| formula | symmetry | theory | remark | D(E) averaged from about 0.4 eV below to about 0.4 eV above E$_F$ [states/eV per atom] |
|---|---|---|---|---|
| rhombohedral Sb | R$\bar{3}$m, no. 166 | HSE06 hybrid DFT | doubtful | 0.126 |